compound  system  theory  remark  result
amorphous TiO2 film surface with an areal OH density of 4.1/nm²  reaction O-H* + Ru(EtCp)2 → O-Ru(EtCp)* + EtCpH (Ru(EtCp)2 = bis(ethylcyclopentadienyl)ruthenium), 1.46 nm² slab cell, gas phase at 10 Pa  transition-state theory on r2SCAN+rVV10  this method missed its lab check on sticking probabilities; one patch of a glass that a learned potential made  log10 of the net rate per site in s⁻¹, ignoring competing reactions (150 °C) -10.0; log10 of the net rate per site in s⁻¹, ignoring competing reactions (250 °C) -7.2; log10 of the net rate per site in s⁻¹, ignoring competing reactions (350 °C) -5.7; log10 of the net rate per site in s⁻¹, ignoring competing reactions (450 °C) -5.0
Ni (nickel)  silver at a substitutional site (Ag_Ni)  PBEsol  -  local moment on the solute 0.0 μB; change in the total moment from the defect -1.1 μB
free-standing (111) slab of nonpolar orthorhombic (Pbcn) HfO2 with 5 cation layers  indices for (a, b, c) = (4.9, 5.7, 5.2) Å, 2 H2O(ads) per 48 Å² on each side  one-shot HSE06 on r2SCAN+rVV10 orbitals and geometries  the same calculation in r2SCAN+rVV10 missed its lab check  surface energy (mean of both faces, relative to the crystal and free H2O at 0 K) 0.25 J/m2; energy change from the bare film (per H2O taken up, negative if favorable) -1.665 eV
gas-phase dissociative electron attachment e⁻ + SiMeF → SiMe⁻ + F  -  ωB97M-V//ωB97X-D3(BJ)  not checked against measurements  thermochemical threshold energy at 0 K 5.68 eV
CH3CHNCH3 on the mixed aluminum/nickel-terminated NiAl (110) surface  -  detailed balance with unit sticking on r2SCAN+rVV10//rev-vdW-DF2  the same calculation in rev-vdW-DF2 missed its lab check on binding energies  log10 of the desorption rate constant in s⁻¹ (200 °C) 5.4; log10 of the desorption rate constant in s⁻¹ (300 °C) 7.2; log10 of the desorption rate constant in s⁻¹ (400 °C) 8.5
porous OSG (SiCOH) network of composition Si27C18O45H54 with three Si atoms for every two methyl groups  one H2O molecule, transition-state geometry, bottleneck of one simulation cell, centered 1.65 Å from the nearest atom of the unperturbed host, shortest guest–host contact 2.36 Å (H···H)  r2SCAN+rVV10  the glass is a bond-switching model; a lower path may be missing  Bader charge of the molecule -0.01 e; longest bond length in the molecule 0.968 Å; largest displacement of an atom of the glass 1.08 Å; strain energy of the glass 0.09 eV
N2H4 adsorbed on Si(100)-(2×1), with one Cl on each dimer atom  coverage 0.85 per nm², intact  r2SCAN+rVV10  -  shortest bond from adsorbate N to surface Si 1.98 Å; shortest hydrogen bond (N-H···Cl, from the adsorbate's H to the acceptor) 2.45 Å; largest change in N-N bond length on adsorption 0.020 Å; largest change in N-H bond length on adsorption 0.010 Å
Si monovacancy on the Si termination of ThSi2-type LaSi2(112)  unreconstructed surface, lowest-energy termination  PBEsol  the same calculation in r2SCAN missed its lab check on pure metals' adatoms; this ideal face wouldn't be stable in equilibrium  migration barrier (across [-110]) 1.09 eV; activation energy of diffusion, formation plus migration (across [-110], stoichiometric crystal at 300 °C) 2.12 eV